transition-state theory on r2SCAN+rVV10 with RPBE's prefactor run on isolated Ru adatom on Co(0001) whose top layer contains Ge at a fraction of 1/4 (remark: not checked against measurements; functionals disagree on its spin; the added element's arrangement is assumed) finished: rate constant k_hop(25 °C) per path, easiest direction = 3.2e+06 s⁻¹, rate constant k_hop(100 °C) per path, easiest direction = 4.2e+07 s⁻¹, rate constant k_hop(250 °C) per path, easiest direction = 8e+08 s⁻¹, rate constant k_hop(400 °C) per path, easiest direction = 4.1e+09 s⁻¹
transition-state theory on rev-vdW-DF2//r2SCAN+rVV10 run on Si0.5Ge0.5(100)-(2×1), with one Cl on each dimer atom, reaction Cl* + Si2H6 → SiH3* + SiH3Cl, 1.22 nm² cell, gas at 10 Pa (remark: this method missed its lab check on sticking probabilities; a lower, reacted state exists; one random arrangement of the alloy; with estimated vibrations) finished: log10 k_fwd (k_fwd in s⁻¹, adsorbed reactant) at 250 °C = -4.4
scalar-relativistic r2SCAN run on an isolated pair of neutral Ne and Pb atoms, lowest electronic state found, the interaction energy over the bare nuclei's repulsion (remark: not checked against measurements) finished: screening function at an interatomic distance of 0.6 Å = 0.0361, screening function at an interatomic distance of 0.7 Å = 0.0249, screening function at an interatomic distance of 0.8 Å = 0.0177
LAK on r2SCAN geometries run on amorphous InGaZnO4 of low density (4.75 g/cm³), In atom (bonded to 5 O at 2.05 to 2.60 Å), defect-free, quenched sample 7 (remark: such values missed their lab check, which had only other elements; a learned potential made the glass) finished: indium-115 quadrupolar coupling C_Q = -138 MHz
PBEsol on r2SCAN geometries run on intermetallic TiAl3 [I4/mmm, no. 139], neutral missing Al atom (remark: not checked against measurements) finished: defect formation energy with the Al chemical potential set to bulk Al = 2.55 eV
r2SCAN+rVV10 run on non-crystalline SiO2 with 4.1 surface OH groups per square nanometer, reaction [C2H3O2]* + AlMe2(OiPr) → Me* + [C2H3O2]AlMe(OiPr) (AlMe2(OiPr) = isopropoxodimethylaluminium) at a full inhibitor layer of acetic acid (bound by AcOH + OH* → C2H3O2* + H2O; 3.4 per nm²), less one molecule per cell,, lateral cell area: 1.45 nm² (remark: not checked against measurements; a higher saddle may lie on the way; an unconfirmed saddle; one patch of a glass that a learned potential made; the slab has a lower form) finished: ETS relative to the separated reactants = 0.04 eV, ETS − EIS, with the adsorbed state as initial state (IS) = 1.48 eV
r2SCAN with a full core hole run on amorphous In-Ga-Zn-O (In:Ga:Zn = 4:1:1), O atom (neighbours Ga at 1.82 Å (which has 4 O), In at 2.06 Å (4 O), In at 2.08 Å (6 O)), quenched sample no. 2, free of defects, convolved with a 1 eV broadening function, energies calibrated on the observed peak of ZnO (remark: not checked against measurements; a learned potential made the glass) finished: O K-edge absorption cross section at the 1st of 3 peaks = 0.97 Mb, absolute height of the 2nd of 3 peaks in the oxygen K-edge absorption spectrum = 1.04 Mb, σ_peak (O K-edge XAS, peak 3 of 3) = 0.44 Mb
r2SCAN run on nitrogen incorporated in place of oxygen in an amorphous oxide of In, Ga and Zn in the atomic ratio 2:3:1, q = 0, N bound to Ga (1.91 Å), In (2.19 Å) and In (2.19 Å) (remark: a learned potential made the glass) finished: net Bader charge of that nitrogen atom = -1.18 e
PBE0-D3(BJ)//ωB97X-D3(BJ) run on TiF2 + O⁺ + 2e⁻ channel in the electron ionization of gas-phase TiOF2 (remark: not checked against measurements) finished: thermochemical threshold at 0 K = 20.31 eV
HSE06 run on AlN (aluminum nitride), nitrogen–aluminum divacancy, charge +3, spin 3/2, about Cs symmetry, nucleus: Al with 4 N at 1.87 to 1.90 Å, 1.9 Å from the atom with the most spin, mean of 2 alike (remark: a state with opposed spins is lower; the ground state is unsure; the isotropic part lacks core polarization) finished: smallest-magnitude principal value of the ²⁷Al hyperfine tensor = -7.76 MHz, intermediate-magnitude principal component of A(²⁷Al) = -9.18 MHz, ²⁷Al principal hyperfine constant Aii (largest in magnitude) = -9.45 MHz
scalar-relativistic r2SCAN run on isolated system of one neutral boron atom and one neutral tellurium atom, head-on approach along the lowest potential curve found, at the stated c.m. energy (remark: not checked against measurements) finished: apsis of the collision at 1 eV = 1.505 Å, apsis of the collision at 3 eV = 1.450 Å, apsis of the collision at 10 eV = 1.321 Å, apsis of the collision at 30 eV = 1.126 Å, apsis of the collision at 100 eV = 0.851 Å, apsis of the collision at 300 eV = 0.622 Å
r2SCAN+rVV10 run on zero-bias junction of w-ZnO(0001) with N-terminated NbN(111) on both sides, 8-cation-layer monodomain film, abrupt interfaces, NaCl-type NbN strained to match (remark: not checked against measurements; an electrode reconstructed; carriers spilled into the film in r2SCAN+rVV10, so barriers and fields reflect a pinned band edge, not the interface) finished: out-of-plane polarisation at the film centre normalised to the bulk value = 101 %
ωB97M-V/SMD//B3LYP-D4 run on the aqueous cleavage of the Si-Si bond of Si(GeH3)(SiH3)(OH)-SiH3 (a cluster model of SiGe) by HF, 3 further explicit waters, etchant at 1 mol/L, associative path (remark: this method missed its lab check) finished: ΔG(separated reactants → reactant complex) at 25 °C = 20.3 kJ/mol, Gibbs energy change at 25 °C on going from the separated reactants to transition state 1 (Si-F formation accompanied by 2 H transfers) = 55.8 kJ/mol, Gibbs energy of the addition intermediate at 25 °C measured from the isolated reactants = 48.7 kJ/mol, Gibbs free energy of TS2 (Si–Si cleavage with 2 H transfers) relative to the separated reactants at 25 °C = 90.4 kJ/mol, relative free energy of the product complex (PC) at 25 °C, with the sum of the isolated reactants set to zero = -87.6 kJ/mol
PBEsol run on NaPt3O4 (sodium platinum oxide) [Pm-3n, no. 223], r2SCAN-optimized geometry finished: average Fermi velocity = 6.74 ×10⁵ m/s
PBEsol run on GaN (gallium nitride), In dopant on a Ga site, electrically neutral finished: In–N distance to the 3 nearest N neighbors = 2.10 Å, force constant k of the In–N stretch (3 nearest N atoms) = 10.0 eV/Å², distance between In and its 4th closest N neighbour = 2.11 Å, bond-stretching force constant k between In and its 4th closest N atom = 9.1 eV/Å²
transition-state theory on HSE06-D3(BJ)//r2SCAN+rVV10 with a CCSD(T) cluster correction run on H-terminated Si(001)-(2×1), reaction SnCl2(g) + H* → SnHCl2* (insertion in a surface bond) at a surface Si atom, periodic cell with a 2.36 nm² cross section (remark: not checked against measurements) finished: decadic logarithm of the unimolecular rate constant (s⁻¹) for reaction of the adsorbed complex at 800 °C = 5.5, decadic logarithm of the unimolecular rate constant (s⁻¹) for reaction of the adsorbed complex at 1000 °C = 6.7
DD-PBE0 on HSE06 geometries run on monoclinic ZrO2 [P21/c], Cl on O's site next to a vacancy of O, charge -2, spin 1/2, on the O site with 4 Zr at a mean 2.21 Å and the O site with 3 Zr at a mean 2.09 Å, about C1 symmetry, nucleus: Cl with 3 Zr at 2.41 to 2.59 Å and 3 O at 2.67 to 2.73 Å, part of the defect, 4.38 Å from the atom with the most spin (remark: the isotropic part lacks core polarization) finished: ³⁵Cl isotropic hyperfine coupling constant = 0.44 MHz, anisotropic HFCC b for ³⁵Cl (A∥ = a_iso + 2b) = 0.28 MHz
r2SCAN run on In2O3 (Ia-3) doped on In sites at an atomic ratio W/(W + In) = 6.25% (1.9×10²¹ cm⁻³), charge-neutral periodic doping, site bonded to 6 oxygen atoms, cell fixed to the undoped r2SCAN lattice, dopant site symmetry 2, no spin-orbit interaction (remark: not checked against measurements; another form is close in energy, and other methods may prefer it) finished: supercell magnetic moment per dopant atom = 1.95 Bohr magnetons, magnetic moment of the tungsten atom = 1.47 Bohr magnetons, spin moment on the atoms adjacent to W = 0.03 Bohr magnetons
LAK run on LiPd [P-6m2] (remark: not checked against measurements) finished: ρ₀λ product along a (constant mean free path approximation) = 9.38 ×10⁻¹⁶ Ω m², product of bulk resistivity and electron mean free path for current along c, with constant mean free path = 30.9 ×10⁻¹⁶ Ω m², (ρ₀λ)_avg, average over transport directions, constant mean free path = 12.2 ×10⁻¹⁶ Ω m²
DLPNO-CCSD(T)/CBS//B3LYP-D4 plus ωB97M-V/SMD solvation with no outer waters run on the aqueous equilibrium [Ga(NH3)4(H2O)2]³⁺ + NH3 ⇌ [Ga(NH3)5(H2O)]³⁺ + H2O (remark: the same calculation in ωB97M-V/SMD missed its lab check; the method's mean absolute error on like measurements is 9.5 log units) finished: log10 K_assoc at T = 25 °C = 5.4
r2SCAN+rVV10 run on SiMe3(NEt2) adsorbed on bare RuO2(110), coverage 0.85 per nm², reacted: split into SiC6H16N (on O) and CH3 (on Ru), 1 Si-C bond opened (remark: this method missed its lab check; the slab's magnetism is unchecked; the slab's magnetism is probably much exaggerated; other products may be lower) finished: energy of reactive adsorption from the gas phase, negative for exothermic adsorption = -2.97 eV
rev-vdW-DF2 run on bare (100) surface of TiN, ordered monolayer of the carboxylic acid C3H6O2 (R-COOH → RCOO* + ½ H2, R = ethyl), packing density 3.2 molecules/nm², 2 per supercell (remark: this kind of calculation missed its lab check) finished: film thickness from the topmost atom of the uncoated substrate to the topmost atom of the monolayer, ignoring hydrogen = 4.5 Å
a collision-limit estimate on PBE0-D3(BJ) run on gas-phase reaction Cr(CO)5(NCMe) → Cr(CO)5 + MeCN, NCMe: acetonitrile (remark: not checked against measurements) finished: log10 of the upper limit to the high-pressure-limit rate constant (s⁻¹) at 200 °C = 4.0, log10 of the upper limit to the high-pressure-limit rate constant (s⁻¹) at 300 °C = 6.6, log10 of the upper limit to the high-pressure-limit rate constant (s⁻¹) at 400 °C = 8.3
HSE06 run on 4H-SiC [P63mc, no. 186], Mn dopant on a Si site, minimum-energy configuration at every charge state (remark: a doubtful electronic state; not checked against measurements) finished: change in charged-state formation energy at EF = VBM, q = -1, hydrostatic ΔV/V = -1.5% = 114 meV, change in charged-state formation energy at EF = VBM, q = -1, hydrostatic ΔV/V = +1.5% = -114 meV, E_form(ε_biax = -2%) − E_form(ε_biax = 0), (001) plane, q = -1, EF = EV = 136 meV, E_form(ε_biax = +2%) − E_form(ε_biax = 0), (001) plane, q = -1, EF = EV = -524 meV, ΔEf (q = -1, EF = E_VBM) at +1% strain under uniaxial stress along [100] = -132 meV
r2SCAN+rVV10 run on α-AlF3(01-12) with one extra AlF3 formula unit, added Al atom (originally bonded to 5 F) carrying 1 py (py = pyridine), lateral cell area of 1.92 nm² (remark: a state may be metastable) finished: Al Bader charge = 2.63 e, net Bader charge of all ligands = 0.09 e, outward displacement of the Al atom = -0.49 Å, minimum Al-surface bond length = 1.83 Å, number of surface bonds retained by the Al atom = 5
r2SCAN+rVV10 run on a-Si3N4 with an areal density of 4.3 per nm² for NH2 and 4.3 per nm² for NH, reaction N-H* + Ti(NMe2)4 → N-Ti(NMe2)3* + HNMe2 (Ti(NMe2)4 = tetrakis(dimethylamido)titanium), lateral cell area: 1.16 nm² (remark: not checked against measurements; its edge-sharing tetrahedra may be unusually reactive; one patch of a glass that a learned potential made; the slab has a lower form) finished: energy of the adsorbed products relative to the separated reactants = -0.86 eV, E(separated products) − E(separated reactants) = -0.63 eV, desorption energy of the gaseous by-product = 0.23 eV
transition-state theory on ωB97M-V//r2SCAN+rVV10 run on non-crystalline Al2O3 with 7.2 surface OH groups per square nanometer, BCl3 adsorbed, 10 Pa gas pressure, 1.11 nm² cell (remark: not checked against measurements; includes a surface proton's move; one patch of a glass that a learned potential made; the slab has a lower form) finished: log10 θeq of the intact molecule at 250 °C, neglecting reactions = 0.0
LAK run on O at an interstitial site in a stack of orthorhombic Hf0.5Zr0.5O2 between two W(001) contacts, 2.9 Å deep in the electrode from interface 1, areal density 7.5×10¹³ cm⁻² (remark: one site in one model; not checked against measurements) finished: formation energy with the electron reservoir at the electrode Fermi level and O2 molecules as the atomic reservoir = 0.00 eV
r2SCAN+rVV10 run on polar o-HfO2 with 3.12% of the cations replaced by Ca and 1.56% of the O sites left vacant as compensation, (001)-oriented film at -2% epitaxial strain, biaxial, one Hf31CaO63 special quasirandom structure, uniform switching in which polar layers become spacers and vice versa (remark: this method missed its lab check; real films switch at far lower fields) finished: forward intrinsic coercive field (maximum-slope estimate from the switching path) = 15.5 MV/cm, intrinsic Ec from the steepest slope of the path (backward) = 15.1 MV/cm
rev-vdW-DF2 run on Al(CH3CH(CH2)CH3)3F* → Al(CH3CH(CH2)CH3)3* + F* on the Al-terminated RuAl(100) surface (remark: this method missed its lab check; only an estimate, as no saddle converged) finished: reaction barrier measured from the adsorbed reactant = 1.75 eV
r2SCAN+rVV10//rev-vdW-DF2 run on reaction Ru(acac)3* → Ru(CH3C(O)CHC(CH2)O)(acac)2* + H* on Ru(0001) precovered with 13.2 Al per nm², 1.59 nm² cell, acac: acetylacetonate (remark: the same calculation in rev-vdW-DF2 missed its lab check on clean surfaces' barriers; the surface itself rearranges; the search may have missed a lower arrangement of the layer) finished: saddle-point energy with respect to the gaseous reactant = -2.27 eV, TS energy shift, covered minus clean surface, gas-referenced = 1.48 eV
PBE0-D3(BJ)//ωB97X-D3(BJ) run on RuO2 + I⁻ channel of DEA to gaseous RuO2I (remark: not checked against measurements) finished: thermochemical threshold at 0 K = -0.61 eV